Simulation summary

compound, space group, case, theory, remark, result
an extra In atom in amorphous HfO2, -, "charge +2, mean over cells' lowest sites", r2SCAN meta-GGA, a learned potential made the glass; charge or spin leaves the guest in some cells, Bader charge of In 1.54 e; net spin moment 1 μB
tungsten monocarbide, P-6m2, In interstitial migration, r2SCAN meta-GGA, -, Bader charge of In (at the transition state) 0.30 e; magnetic moment of In (at the transition state) 0 μB; relaxation volume (at the transition state) 23.9 Å³; shortest In-C distance (at the transition state) 2.09 Å; shortest In-W distance (at the transition state) 2.34 Å
In atom dissolved interstitially in amorphous Hf41Si11N48, -, "relaxed from the largest voids, mean over sites", r2SCAN meta-GGA, a learned potential made the glass, Bader charge of In (at rest) -0.22 e; Bader volume of In (at rest) 24.0 Å³; magnetic moment of In (at rest) 0 μB; distance from In to its nearest atom (at rest) 2.40 Å
CuAu-type InGaAs2, -, "Ga-site Ag, In and Ga in alternate (001) planes (the real alloy is mostly random), charge -2, atom: In with 4 As at 2.58 to 2.64 Å, 4.2 Å from the defect", r2SCAN meta-GGA, -, Bader charge of In (ground state) 0.70 e; change in the Bader charge of In (from the perfect crystal) -0.01 e
VN, P-6m2, "In migration by the vacancy mechanism, starting from In on N's site and a vacancy of N, whose lowest pair has In moved to V's site", r2SCAN meta-GGA, a structure wasn't relaxed in its final electronic state, Bader charge of In (at the transition state) -0.29 e; magnetic moment of In (at the transition state) 0.02 μB; relaxation volume (at the transition state) 22.6 Å³; shortest In-N distance (at the transition state) 2.30 Å; shortest In-V distance (at the transition state) 2.30 Å
tantalum nitride Ta4N5, I4/m, "N-site In, the lowest of the inequivalent sites", r2SCAN meta-GGA, -, Bader charge of In 0.99 e; magnetic moment of In 0 μB; relaxation volume 8.0 Å³; shortest In-N distance 2.27 Å; shortest In-Ta distance 2.80 Å